{"formula": "hexagonal UAu2Bi2", "sg": "P6_3/mmc", "xc": "r2SCAN", "formation enthalpy [eV/atom]": -0.21}
{"formula": "K2CuNiF6", "sg": "I4/mmm", "xc": "r2SCAN", "formation enthalpy [eV/atom]": -2.50}
{"formula": "orthorhombic CsBeAuS2", "sg": "Cccm", "xc": "HSEsol", "formation enthalpy [eV/atom]": -0.97}
{"formula": "ThNi2Al", "sg": "R-3m", "xc": "r2SCAN", "formation enthalpy [eV/atom]": -0.57}
{"formula": "triclinic Rb2Co3F12", "sg": "P-1", "xc": "r2SCAN+U", "formation enthalpy [eV/atom]": -2.30}
{"formula": "tetragonal CdZn(SeCN)4", "sg": "I-4", "xc": "r2SCAN", "formation enthalpy [eV/atom]": 0.11}
{"formula": "cubic NaSn3", "sg": "I4_132", "xc": "r2SCAN", "formation enthalpy [eV/atom]": 0.03}
{"formula": "trigonal PdHfSe2", "sg": "P-3m1", "xc": "r2SCAN+rVV10", "formation enthalpy [eV/atom]": -0.99}
{"formula": "Y2Bi2Te5Se", "sg": "R-3m", "xc": "r2SCAN+rVV10", "formation enthalpy [eV/atom]": -1.01}
{"formula": "NbBe4B", "sg": "P-6m2", "xc": "r2SCAN", "formation enthalpy [eV/atom]": -0.20}
{"formula": "K2MgSi2O6", "sg": "I-42m", "xc": "r2SCAN", "formation enthalpy [eV/atom]": -2.79}
{"formula": "LiLaTi2O6", "sg": "R3", "xc": "r2SCAN", "formation enthalpy [eV/atom]": -3.31}
{"formula": "rhombohedral ordered Bi2Te1.5S1.5", "sg": "R3m", "xc": "r2SCAN+D4", "formation enthalpy [eV/atom]": -0.35}
{"formula": "Rb5In4I9", "sg": "P-3m1", "xc": "r2SCAN", "formation enthalpy [eV/atom]": -1.17}
{"formula": "tetragonal Lu2HO2F", "sg": "P4_2mc", "xc": "r2SCAN+rVV10", "formation enthalpy [eV/atom]": -3.30}
{"formula": "orthorhombic Na2PdTe2", "sg": "Cmc2_1", "xc": "HSE06", "formation enthalpy [eV/atom]": -0.84}
{"formula": "tetragonal RbKNb2O6", "sg": "P4mm", "xc": "r2SCAN", "formation enthalpy [eV/atom]": -2.73}
{"formula": "triclinic FeSn2F6", "sg": "P1", "xc": "r2SCAN+U", "formation enthalpy [eV/atom]": -2.42}
{"formula": "triclinic Cs2Zn3N2S", "sg": "P-1", "xc": "r2SCAN", "formation enthalpy [eV/atom]": -0.42}
{"formula": "hexagonal ZrIrSn", "sg": "P-62m", "xc": "r2SCAN", "formation enthalpy [eV/atom]": -0.81}
{"formula": "orthorhombic Sm2VRh3Si4", "sg": "C222", "xc": "r2SCAN", "formation enthalpy [eV/atom]": -1.02}
{"formula": "Pa2C2Te", "sg": "I4/mmm", "xc": "PBE", "formation enthalpy [eV/atom]": -0.65}
{"formula": "Pd2TiIn", "sg": "Fm-3m", "xc": "PBE", "formation enthalpy [eV/atom]": -0.57}
{"formula": "LuMg2 Laves phase", "xc": "r2SCAN", "formation enthalpy [eV/atom]": -0.05}
{"formula": "orthorhombic Ti2VSi4Sb2", "sg": "Cmcm", "xc": "PBE", "formation enthalpy [eV/atom]": -0.44}
{"formula": "tetragonal Tl4NiOF4", "sg": "P4/nmm", "xc": "r2SCAN+U", "formation enthalpy [eV/atom]": -1.68}
{"formula": "LuCo3B2", "sg": "P6/mmm", "case": "no spin", "xc": "r2SCAN", "formation enthalpy [eV/atom]": -0.43}
{"formula": "orthorhombic Al2SnSe4", "sg": "Cccm", "xc": "r2SCAN+rVV10", "formation enthalpy [eV/atom]": -0.83}
{"formula": "trigonal Sr3Ca5Ni", "sg": "P3m1", "case": "NM calculation", "xc": "r2SCAN", "formation enthalpy [eV/atom]": 0.01}
{"formula": "monoclinic RbMn2TaS4", "sg": "Cm", "xc": "r2SCAN+rVV10", "formation enthalpy [eV/atom]": -1.02}
{"formula": "tetragonal Li2YInO4", "sg": "I-4m2", "xc": "r2SCAN", "formation enthalpy [eV/atom]": -2.52}
{"formula": "tetragonal YMgPdGe2", "sg": "I-4m2", "xc": "r2SCAN", "formation enthalpy [eV/atom]": -0.76}